Computed values

1. B2Ru2Y (Fddd, No. 70): r2SCAN meta-GGA density of states at the Fermi energy 0.26 per eV per atom
2. C6H14AgClN2O4 (P21/m, No. 11): r²SCAN+rVV10 energy above hull (E_hull) 445 meV/atom, atomization energy per atom 3.94 eV atom⁻¹, density 2.22 g/cm³
3. BaIn2PtZn (P4/nmm, No. 129): r2SCAN meta-GGA density of states at the Fermi energy 0.60 per eV per atom
4. B3O8Rb2Sb (P21/c, No. 14): r2SCAN meta-GGA bulk modulus 60 GPa